Simulation summary

With ωB97M-V/SMD//B3LYP-D4, we obtain for the first intermediate in the aqueous cleavage of the Si-N bond of Si(NH2)2-NH in the ring Si(NH2)2NH(SiH2NH)2 (a cluster model of silicon nitride) by HF (3 further explicit waters, etchant at 1 mol/L, associative path; at this point: adduct) a Wiberg bond index of the Si–N bond to the leaving group of 0.74, an intrinsic atomic orbital partial charge on the central silicon atom of 1.75 e, an IAO charge on the leaving N of -1.18 e and a WBI(Si–F, new bond) of 0.45.
With ωB97M-V/SMD//B3LYP-D4, we obtain for the fifth intermediate in the aqueous cleavage of the Si-N bond of Si(NHSiH3)3-NH2 (a cluster model of silicon nitride) by HF with H3PO4 (3 further explicit waters, etchant at 1 mol/L, its parts already together, associative path; at this point: adduct) a Wiberg bond index of the Si–N bond to the leaving group of 0.44, an intrinsic atomic orbital partial charge on the central silicon atom of 1.75 e, an IAO charge on the leaving N of -0.76 e and a WBI(Si–F, new bond) of 0.44.
Calculations on the second saddle point on the path by which water, aided by H$_2$SO$_4$, cleaves the Si–N bond of the silicon nitride model compound Si(NH$_2$)$_3$-N(SiH$_3$)$_2$ in aqueous solution (3 further explicit waters, etchant at 1 mol/L, its parts already together, associative path; at this point: H transfer) with ωB97M-V/SMD//B3LYP-D4 yield a Wiberg bond index of the Si–N bond to the leaving group of 0.73, an intrinsic atomic orbital partial charge on the central silicon atom of 1.72 e and an IAO charge on the leaving N of -1.33 e.
With ωB97M-V/SMD//B3LYP-D4, we obtain for the second intermediate in the aqueous cleavage of the Si-N bond of Si(OSiH3)(NH2)2-NHSiH3 (a cluster model of silicon oxynitride) by HF (3 further explicit waters, etchant at 1 mol/L, associative path; at this point: adduct) a Wiberg bond index of the Si–N bond to the leaving group of 0.62, an intrinsic atomic orbital partial charge on the central silicon atom of 1.79 e, an IAO charge on the leaving N of -1.17 e and a WBI(Si–F, new bond) of 0.47.
With ωB97M-V/SMD//B3LYP-D4, we obtain for the third transition state in the aqueous cleavage of the Si-N bond of SiH2(NH2)-NHSiH3 (a cluster model of hydrogen-rich nitride or polysilazane) by HF2⁻ (3 further explicit waters, etchant at 1 mol/L, associative path; at this point: H transfer) a Wiberg bond index of the Si–N bond to the leaving group of 0.51, an intrinsic atomic orbital partial charge on the central silicon atom of 1.35 e and an IAO charge on the leaving N of -1.06 e.
Calculations on the intermediate in the aqueous cleavage of the Si-N bond of SiH(OH)2-NHSiH3 (a cluster model of silicon nitride) by acid hydrolysis with H3O⁺ (3 further explicit waters, etchant at 1 mol/L, associative path; at this point: adduct) with ωB97M-V/SMD//B3LYP-D4 yield a Wiberg bond index of the Si–N bond to the leaving group of 0.44, an intrinsic atomic orbital partial charge on the central silicon atom of 1.61 e and an IAO charge on the leaving N of -0.94 e.
Calculations on the first intermediate in the aqueous cleavage of the Si-N bond of Si(OH)3-NHSiH3 (a cluster model of silicon nitride) by F⁻ (1 further explicit water, etchant at 1 mol/L, associative path; at this point: adduct) with ωB97M-V/SMD//B3LYP-D4 yield a Wiberg bond index of the Si–N bond to the leaving group of 0.72, an intrinsic atomic orbital partial charge on the central silicon atom of 1.86 e, an IAO charge on the leaving N of -1.19 e and a WBI(Si–F, new bond) of 0.42.
With ωB97M-V/SMD//B3LYP-D4, we obtain for the second transition state in the aqueous cleavage of the Si-N bond of Si(OH)2-NH in the ring Si(OH)2NH(SiH2NH)3 (a cluster model of silicon nitride) by HF with H3O⁺ (3 further explicit waters, etchant at 1 mol/L, its parts already together, associative path; at this point: Si-N breaks) a Wiberg bond index of the Si–N bond to the leaving group of 0.21, an intrinsic atomic orbital partial charge on the central silicon atom of 1.89 e and an IAO charge on the leaving N of -0.98 e.